Simulation summary

A Ga atom (bonded to 4 O at 1.84 to 1.87 Å) in amorphous ternary oxide containing indium and gallium in a mole ratio of 1 to 5 (undefected host, quenched structure no. 6) was studied in HSE06 on r2SCAN geometries (remark: such values missed their lab check; a learned potential made the glass), where its C_Q (e²qQ/h) of ⁷¹Ga equals -17.8 MHz.
Within HSE06 on r2SCAN geometries, a Ga atom (bonded to 5 O at 1.83 to 2.06 Å) in amorphous mixed oxide of indium, gallium and zinc in the atomic proportions 1:4:1 (undefected host, quenched structure no. 7) (remark: such values missed their lab check; a learned potential made the glass; the sign means little, as η is near 1) is found to have a C_Q (e²qQ/h) of ⁷¹Ga of 10.7 MHz.
A Ga atom (bonded to 4 O; 3.11 Å from the defect) at an O vacancy (charge 0; the missing O was bonded to 2 Ga and 1 Zn; nearest metals Ga at 1.4 Å, Ga at 1.6 Å, Zn at 2.4 Å, Ga at 3.1 Å and Ga at 3.3 Å) in amorphous ternary oxide containing gallium and zinc in a mole ratio of 2 to 1 was studied in LAK on r2SCAN geometries (remark: such values missed their lab check; a learned potential made the glass), where its C_Q (e²qQ/h) of ⁷¹Ga equals -8.1 MHz.
A Ga atom (bonded to 5 O; 3.77 Å from the defect) at an O vacancy with one H 3.6 Å away (charge -1; as H on metal; the missing O was bonded to 1 In and 2 Ga; the metals nearest to the vacant site are In at 1.5 Å, Ga at 1.7 Å, In at 2.5 Å, Ga at 3.0 Å and Ga at 3.3 Å) in amorphous In-Ga oxide (In:Ga = 1:2) was studied in HSE06 on r2SCAN geometries (remark: such values missed their lab check; a learned potential made the glass; metals trap two of the electrons, and in HSE06 such forms are almost never as stable as charge +1), where its C_Q (e²qQ/h) of ⁷¹Ga equals -24.1 MHz.
Within LAK on r2SCAN geometries, a Ga atom (bonded to 5 O; to 6 O without the defect; 2.11 Å from the defect) at an O vacancy holding one H (charge +1; as H on metal; the missing O was bonded to 3 In and 1 Ga; nearest metals In at 2.0 Å, In at 2.1 Å, Ga at 2.1 Å, In at 2.7 Å and Ga at 3.7 Å) in amorphous ternary oxide containing indium and gallium in a mole ratio of 3 to 1 (remark: such values missed their lab check; a learned potential made the glass) is found to have a C_Q (e²qQ/h) of ⁷¹Ga of 14.1 MHz.
A Ga atom (bonded to 4 O; 3.66 Å from the defect) at an O vacancy holding one H (charge +1; as H on metal; the missing O was bonded to 1 In and 2 Zn; nearest metals Zn at 1.9 Å, Zn at 2.0 Å, In at 2.1 Å, In at 3.3 Å and Ga at 3.4 Å) in amorphous mixed oxide of indium, gallium and zinc in the atomic proportions 3:1:2 was studied in HSE06 on r2SCAN geometries (remark: such values missed their lab check; a learned potential made the glass), where its C_Q (e²qQ/h) of ⁷¹Ga equals -10.7 MHz.
A Ga atom (bonded to 4 O and 1 H; to 5 O without the defect; 1.74 Å from the defect) at an O vacancy holding one H (charge -1; as H on metal; the missing O was bonded to 1 In, 1 Ga and 1 Zn; nearest metals In at 1.9 Å, Ga at 2.0 Å, Zn at 2.4 Å, In at 2.5 Å and Ga at 3.0 Å) in amorphous mixed oxide of indium, gallium and zinc in the atomic proportions 3:2:1 was studied in LAK on r2SCAN geometries (remark: such values missed their lab check; a learned potential made the glass; it may ionize in a larger cell; metals trap two of the electrons, and in HSE06 such forms are almost never as stable as charge +1; includes a lasting rearrangement of the glass), where its C_Q (e²qQ/h) of ⁷¹Ga equals -13.4 MHz.
Within r2SCAN, a Ga atom (bonded to 4 O; to 5 O without the defect; 2.33 Å from the defect) at interstitial H (charge +1; as a hydroxyl; nearest metals Ga at 2.3 Å, Ga at 2.3 Å, Zn at 2.4 Å, Ga at 2.7 Å and Zn at 3.0 Å) in amorphous ternary oxide containing gallium and zinc in a mole ratio of 1 to 1 (remark: such values missed their lab check; a learned potential made the glass; includes a lasting rearrangement of the glass) is found to have a C_Q (e²qQ/h) of ⁷¹Ga of 25.1 MHz and an EFG tensor asymmetry of 0.67.
Within LAK on r2SCAN geometries, a Ga atom (bonded to 4 O; 3.27 Å from the defect) at an O vacancy (charge 0; the missing O was bonded to 3 Ga; nearest metals Ga at 1.6 Å, Ga at 2.5 Å, Zn at 2.6 Å, Ga at 2.6 Å and Ga at 3.3 Å) in amorphous mixed oxide of indium, gallium and zinc in the atomic proportions 1:3:2 (remark: such values missed their lab check; a learned potential made the glass) is found to have a C_Q (e²qQ/h) of ⁷¹Ga of -22.7 MHz.
A Ga atom (bonded to 5 O; to 4 O without the defect; 3.44 Å from the defect) at an O vacancy (charge +2; the missing O was bonded to 2 In and 2 Zn; nearest metals Zn at 1.8 Å, Zn at 2.0 Å, In at 2.4 Å, In at 2.4 Å and Ga at 3.1 Å) in amorphous In-Ga-Zn oxide (In:Ga:Zn = 5:1:3) was studied in r2SCAN (remark: such values missed their lab check; a learned potential made the glass; includes a lasting rearrangement of the glass), where its C_Q (e²qQ/h) of ⁷¹Ga equals 12.9 MHz and its EFG tensor asymmetry equals 0.21.
A Ga atom (with a share of the trapped electrons; neighbours O at 1.85, 1.87 and 1.89 Å; nearest metal Ga at 2.39 Å; 3.36 Å from the defect) at interstitial H (charge -1; as a hydroxyl; nearest metals Ga at 2.3 Å, Ga at 2.5 Å, Ga at 2.6 Å, Zn at 2.7 Å and Ga at 2.9 Å) in amorphous ternary oxide containing gallium and zinc in a mole ratio of 5 to 1 was studied in r2SCAN (remark: such values missed their lab check; a learned potential made the glass; metals trap two of the electrons), where its C_Q (e²qQ/h) of ⁷¹Ga equals -18.5 MHz and its EFG tensor asymmetry equals 0.09.
Within r2SCAN, a Ga atom (bonded to 4 O; 3.69 Å from the defect) at an O vacancy (charge 0; the missing O was bonded to 4 Zn; nearest metals Zn at 1.5 Å, Zn at 1.8 Å, Zn at 1.9 Å, Zn at 2.5 Å and Zn at 3.3 Å) in amorphous ternary oxide containing gallium and zinc in a mole ratio of 1 to 5 (remark: such values missed their lab check; a learned potential made the glass) is found to have a C_Q (e²qQ/h) of ⁷¹Ga of 12.5 MHz and an EFG tensor asymmetry of 0.80.